First-principles data

* MgCu2SnSe4 (010) (space group No. 31), 14.0 Å film: DFT-r2SCAN surface energy 0.6 J/m²
* Mn (manganese) (space group No. 223): DFT-HSE06 calculated band gap 0.0 eV [experiment: Mn (β, P4132): band gap 0 eV (metallic, no gap)]
* Ba4PbAt4 (space group No. 12): PET-MAD-S 1.6 (machine-learned potential) volume 53 Å³ per atom
* Co2Ni2Si3Ge5 (space group No. 8), neutral Ge vacancy defect (next to 2 Co, 2 Ge, 2 Ni and 5 Si), 36-atom cell: BEEF-vdW density of states within about 0.4 eV of the Fermi level 0.339 states/eV per atom